{"compound": "Cu substituting for Sc at the Σ3 (112)[1-10] symmetric tilt grain boundary in L1_2 Al3Sc", "system": "solute swapped for a Sc atom 0.4 Å from the plane of the boundary, one per 1.64 nm² of boundary area", "method": "r2SCAN", "remark": "not checked against measurements; the solute relaxes over 1 Å off that site", "segregation energy from a substitutional site in bulk Al3Sc (negative if bound) [eV]": -1.23}
{"compound": "S substituting for Sc at the coincidence interface of Al3Sc(111) with O-terminated α-quartz SiO2(0001)", "system": "one solute atom per 0.87 nm², matched at 3:4 surface cells, rotated by 30°, SiO2 strained by 1.7% and 1.7%", "method": "r2SCAN", "remark": "not checked against measurements; an idealized interface, with no sites tried inside the SiO2; the partner has distorted; a lower structure may exist; the solute relaxes over 1 Å off that site", "segregation energy from a substitutional site in bulk Al3Sc (negative if bound) (most stable site) [eV]": -3.26}